Compound, Space group, System, Functional, Remark, Result, experiment
U2Pd2Sn, P4/mbm, -, DFT-r2SCAN, doubtful: the cell isn't fully relaxed, E_f -0.50 eV/atom, -
tetragonal Ag2GeTe4Zn, I-42m, -, PET-OMAD-S (machine-learned potential), -, mean atomic volume 29.9 Å³ per atom, -
tetragonal oxygen, P42/mnm, -, rev-vdW-DF2, -, direction-averaged hole mass mh (harmonic mean) 6.496 mₑ; largest atomic spin magnetic moment 0.812 Bohr magnetons, -
Al4Te3Se3, Cm, -, MACE-MPA-0 (machine-learned potential), -, mean atomic volume 30.8 Å³ per atom, -
tetragonal barium titanium selenide, I4/mcm, -, PET-MAD-S 1.6 (machine-learned potential), -, E_f -1.72 eV/atom, -
SnTaMoS6, P3m1, at 4.5 GPa, M06-SX, -, density of electronic states g(E) within roughly 0.2 eV on either side of the Fermi level 0.172 states/eV per atom, -
trigonal Co7Cu2Ni, P3m1, under 20 GPa pressure, DFT-PBEsol, -, density of electronic states g(E) within roughly 0.2 eV on either side of the Fermi level 0.799 states/eV per atom; spin polarization near the Fermi level -58.69 %; largest atomic spin magnetic moment 1.566 Bohr magnetons, -
monoclinic monostrontium ruthenate, P21/m, -, DFT-HSE06, -, E_f -1.75 eV/atom, -
double perovskite La2NaO6Ta, -, shear strain of +1.5% between the [010] and [001] directions, PET-OMat-S (machine-learned potential), -, total energy per atom referenced to zero strain 0.575 meV/atom; shear stress τ 0.870 GPa, -
monoclinic bismuth orthoniobate, C2/c, -0.75% equibiaxial strain in (010), DFT-HSE06, -, lattice constant a 7.087 angstrom; b 11.31 angstrom; unit-cell parameter c 5.044 angstrom; density 7.810 g cm⁻³; average nearest-neighbor distance 1.962 angstrom; distance from oxygen to the closest atom in its first coordination shell 1.863 angstrom, unstrained BiNbO4 (phase not stated): density = 7.297 g/cm³ (from XRD lattice parameters)
trigonal GaHSiSr, P3m1, +2.4% equibiaxial strain in (10-10), rev-vdW-DF2, -, calculated Eg (direct) 0.963 eV, -
monoclinic Co2Cu2Ni, C2/m, uniaxial strain ∥ [010]: +1%, DFT-PBEsol, -, density of electronic states g(E) within roughly 0.2 eV on either side of the Fermi level 1.054 states/eV per atom; spin polarization near the Fermi level -68.24 %; largest atomic spin magnetic moment 1.552 Bohr magnetons; total energy per atom referenced to zero strain 0.867 meV/atom; uniaxial tensile stress (negative in compression) 2.331 GPa, -
rhombohedral Ag2AlAuSc4, R-3m, -, vdW-DF3-opt2, -, mean atomic volume 19.4 Å³ per atom, -
hexagonal Co5Ir, P-62m, shear strain of +2.4% between the [1-100] and [0001] directions, vdW-DF-C09, -, density of electronic states g(E) within roughly 0.2 eV on either side of the Fermi level 1.345 states/eV per atom; spin polarization near the Fermi level 2.23 %; largest atomic spin magnetic moment 1.589 Bohr magnetons, -
triclinic CdCu2GeSe2Te2, P1, "P1-type order, 50% pairs of dissimilar atoms", OFR2, -, density of electronic states g(E) within roughly 0.4 eV on either side of the Fermi level 0.359 states/eV per atom, -
tetragonal Al5Ni4Pt, P4/m, -3% equibiaxial strain in (001), DFT-r2SCAN, -, lattice strain perpendicular to the (001) planes 5.520 %, -
orthorhombic Hg2Te3Zn, Cmc21, -, PET-MAD-S 1.6+D3(BJ) (machine-learned potential), -, lowest zone-centre optic mode frequency (negative when imaginary) 23.99 cm^-1, -
Fe3MnSi4, R3, -, DFT-PBEsol, -, mean atomic volume 10.8 Å³ per atom, -
trigonal F6MgMo, P-31c, -0.8% equibiaxial strain in (0001), DFT-r2SCAN, -, net magnetization 0.25 μ_B/atom, -
La9Mn2Sn3, P-3m1, -, DFT-r2SCAN, -, E_f -0.36 eV/atom, -
tetragonal Au4MgPd4, I4/mmm, -, EAM (force field), -, K0 152 GPa, -
cubic yttrium monocarbide, F-43m, -, SOGGA11, -, density of electronic states g(E) within roughly 0.2 eV on either side of the Fermi level 1.100 states/eV per atom; ⟨vF⟩ 3.262 10⁵ m/s; energy relative to the Cmcm phase 476.1 meV/atom, -
trigonal AgCu5Ru2, P3m1, -, PET-OMat-S (machine-learned potential), -, lowest zone-centre optic mode frequency (negative when imaginary) 36.75 cm^-1, -
CaRh3Si2, P6/mmm, -, PET-MAD-S 1.6 (machine-learned potential), -, elastic stiffness coefficient c44 96.55 GPa; polycrystalline Poisson's ratio ν (Hill average) 0.244; vL (polycrystal) 6.389 km/s; vt (polycrystal) 3.719 km/s; θD from elastic constants 486.6 K, -